Calculated properties

compound & space group & system & method & calculated gap between filled and empty levels [eV] \\
\hline
Cu1 S3 Sn1 Y1 & Ama2 & $\mathrm{Co_{Cu}}$ defect, 1 out of 6 & GGA-PBEsol & 0.096 \\